Computed values

crystal & symmetry & theory & result & expt. \\
\hline
Zr4InGe7 & I-4m2 & DFT (r2SCAN) & incompressibility 115 GPa & - \\
BeMgP₄Sn₂ & #82 & r2SCAN+rVV10 & G 39 GPa; E 99 GPa & - \\
tetragonal gadolinium dicarbide & - & DFT (r2SCAN) & formation enthalpy -0.3 eV atom⁻¹ & formation enthalpy -101.2 kJ/mol (298 K, solid-state galvanic cell) \\
Al₃₁Au & #221 & DFT (r2SCAN) & D_calc 3.34 g/cc; formation energy with respect to competing phases 31 meV/atom; electronic density of states at the Fermi level N(E_F) 0.43 per eV per atom & - \\